DFT results

At the hybrid DFT (HSE06) level, intermetallic Ru3Mo4 (I4/mmm) shows a calculated bandgap energy of 0.00 eV.

At the DFT (PBEsol) level, In2Si5 (R-3m) shows a formation enthalpy of 0.32 eV/atom.

According to hybrid DFT (HSE06), intermetallic CuNiPt2 (P-1) (remark: doubtful) has a formation enthalpy of -0.24 eV/atom.

At the hybrid DFT (HSE06) level, MgZn3Po4 (P-43m) shows a cell volume per atom of 33.2 Å3/atom.

At the PET-OMat-S (machine-learned potential) level, intermetallic CoPd3 (I4/mmm) shows a formation enthalpy of 0.03 eV/atom.

According to DFT (r2SCAN), Cd2GeS4 (I-42m) has an elastic modulus C13 of 31.22 GPa, an elastic modulus C33 of 43.62 GPa, an elastic modulus C44 of 22.51 GPa, a Voigt-Reuss-Hill Poisson ratio ν_VRH of 0.319, a polycrystalline longitudinal sound velocity of 3.674 km s⁻¹ and a transverse wave speed cT in a polycrystalline solid of 1.893 km s⁻¹.

According to GFN1-xTB (tight binding), Ge6SiC (P3m1) has a DOS near EF (about ±0.2 eV) of 0.128 states/eV per atom.

According to PET-OMat-S (machine-learned potential), zirconium chromium aluminum carbide (ZrCr2AlC2) (P6_3/mmc) has a bulk modulus B0 of 144 GPa.

At the hybrid DFT (HSE06) level, hafnium zirconium cobalt boride (HfZrCo2B6) (C2/m) shows a calculated bandgap energy of 0.00 eV.

According to DFT (PBEsol), intermetallic Mg2PtSn (Cmc2_1) has a cell volume per atom of 19.8 Å3/atom.

At the r2SCAN+D3(BJ) level, PtSeS (Pm) (50% unlike-species pairs, Pm ordering) shows an energy relative to the P2/m ordering with 67% unlike pairs of 4.674 meV atom⁻¹.

At the DFT (LDA) level, platinum telluride (PtTe2) (P6_3mc) shows a DOS near EF (about ±0.2 eV) of 0.355 states/eV per atom.

At the HSE06@PBE level, HfSnPt2Se8 (P2/m) shows a calculated smallest direct gap of 1.378 eV.

At the DFT (r2SCAN) level, intermetallic Ni5Sn (C2/m) shows a formation enthalpy of -0.03 eV/atom.

According to TM, intermetallic Fe2PtNi3 (P4/mmm) ((001) plane strained biaxially by -2.4%) has a DOS near EF (about ±0.2 eV) of 0.899 states/eV per atom, a spin polarization near EF of -51.31 % and a maximum site-projected spin moment of 2.687 μ_B.

According to PBEsol+DMFT, Mn2Fe5In (I4/mmm) (on the lattice of Mn2Fe5Al) has a largest persistent d-electron local moment in the paramagnet of 2.263 μ_B and a largest instantaneous d-electron local moment of 2.556 μ_B.

At the MACE-MPA-0 (machine-learned potential) level, zirconium nickel gallium nitride (Zr4NiGaN2) (P-6m2) ((0001) plane strained biaxially by +0.75%) shows a strain energy Es of 1.294 meV atom⁻¹ and a mean in-plane stress σ∥ (positive = tensile) of 1.774 GPa.

At the MACE-MPA-0 (machine-learned potential) level, intermetallic TaW2Ti4Cr2 (C2/m) shows a lowest zone-center optical phonon frequency (negative if imaginary) of 101.6 cm⁻¹.

According to DFT (r2SCAN), Al5PSb4 (R3m) has an effective mass of electrons of 0.18 m_0.

At the hybrid DFT (HSE06) level, Pb2HgSTe2 (I4/mmm) shows a calculated bandgap energy of 0.31 eV.

According to DFT (PBEsol), intermetallic LiPtNiGa (F-43m) has a ρ of 11.02 g cm⁻³, an average distance from each atom to its closest neighbor of 2.529 Å, an a of 5.840 Å and an average nearest-neighbor distance at the 8-coordinate Pt site of 2.529 Å.

At the DFT (r2SCAN) level, niobium vanadium telluride (Nb3V2Te4) (Cm) shows a cell volume per atom of 21.4 Å3/atom.

At the GW (G₀W₀@r2SCAN) level, Ba2HgS3 (Pnma) shows a calculated bandgap energy of 2.48 eV.

According to evGW0@r2SCAN, titanium nickel platinum phosphide (Ti3Ni3PtP4) (Cm) has a calculated bandgap energy of 0.88 eV.